First-principles data

Hg4Cu3Au in P4/mmm | r2SCAN+SOC | formation enthalpy 0.13 eV atom⁻¹
Zr4CuPdAs6 in I-42m | HSE06 | formation enthalpy -0.91 eV atom⁻¹
MgV2Br6 in C2/m | LDA (remark: not the ground state; doubtful: it includes the strain energy of another functional's geometry) | formation enthalpy -1.32 eV atom⁻¹
NaGeP in R3m | vdW-DF | formation enthalpy -0.35 eV atom⁻¹